Calculated properties

Zr(NMe2)4 adsorbed on amorphous SiO2 with 4.1 OH per nm², 0.69 intact molecules per nm² by r2SCAN+rVV10 (remark: one small patch, and a learned potential made the glass; the surface is metastable, as it has a lower form; at best metastable, as a reacted form is lower in r2SCAN+rVV10) → minimum Zr-O distance between adsorbate Zr and surface O 2.51 Å, minimum N-Si distance between adsorbate N and surface Si 1.93 Å, largest Δr(Zr–N) upon adsorption 0.258 Å, largest Δr(C–N) upon adsorption 0.030 Å, largest Δr(C–H) upon adsorption -0.010 Å